Calculated properties

- monoclinic ZrO₂ (space group P2₁/c, #14), chlorine at the oxygen position adjacent to tantalum at the zirconium position, charge +1, spin 1/2, on the O site with 3 Zr at a mean 2.09 Å, about C1 symmetry, nucleus: Zr with 7 O at 2.04 to 2.32 Å, 4.0 Å from the atom with the most spin: PBEsol on HSE06 geometries (remark: hardly checked against measurements for such a metal; the isotropic part lacks core polarization) anisotropic component (A∥ − A_iso)/2 of the ⁹¹Zr hyperfine tensor 1.31 MHz